DFT results

When an unsupported (112) nanosheet comprising 3 cationic layers of t-HfO₂ (P42/nmc) (indexed on a 3.6 × 3.6 × 5.2 Å cell, bare, held to its symmetry) is calculated with one-shot HSE06 on r²SCAN+rVV10 orbitals and geometries (remark: this method missed its lab check; keeps its phase only while its symmetry is held; the k-mesh can miss a band edge), the ionization energy (IE) from the bulk VBM to the mean vacuum level of the two faces is 7.33 eV.